Calculated properties

YNiBi (P63/mmc) / TPSS / atomic volume: 22 Å3/atom
Zr2CuSn (P4/mmm) / optPBE-vdW / formation energy from the elements: -0.3 eV/atom
ScPtLi2 (P4/mmm), at p = 10 GPa / DFT-r2SCAN (remark: without LO-TO splitting) / top zone-centre optical mode: 484 cm-1
CdZn5Se2Te4 (P3m1) / DFT-r2SCAN / formation energy from the elements: -0.6 eV/atom